Computed values

1. Sr₃CaCuAgSb₂ (Pmm2), 1 + 1 superlattice: r²SCAN volume 29.6 Å^3/atom
2. Ti₄MnCr (Cmme), 2 + 2 superlattice: PET-OMat-S (machine-learned potential) volume 14.9 Å^3/atom